compound  system  method  remark  d(Al–O) at the transition state for the bond being cleaved [angstrom]  magnitude of the imaginary vibrational wavenumber at the saddle point, slab kept rigid [cm^-1]  Bader charge on the adsorbate in the transition state (net) [e]  ZPE correction to the forward barrier [eV]
Al(acac)(CH$_3$)(a) → Al(CH$_3$)(a) + acac(a) on platinum (111)  acac: acetylacetonate  rev-vdW-DF2  DFT didn't follow the whole path  2.65  114  1.15  -0.08